Calculated properties

DFT (r2SCAN) gives an O atom (bonded to 1 In, 2 Ga and 1 Zn; 3.48 Å from the defect) at interstitial H (charge +1; as a hydroxyl; nearest metals Ga at 2.4 Å, Zn at 2.5 Å, In at 2.9 Å, Zn at 2.9 Å and Zn at 3.0 Å) in a-InGaZnO4 at a low density of 5.24 g/cm³ (remark: not checked against measurements; a learned potential made the glass; includes a lasting rearrangement of the glass; without the cell's charged background, about 0.2 eV higher per unit of positive charge; with the core hole its sign may differ) an initial-state O 1s binding-energy shift (relative to its element's mean in the defect-free film) of 0.71 eV and an initial-state O 1s binding-energy shift (relative to the same atom without the defect) of 0.09 eV.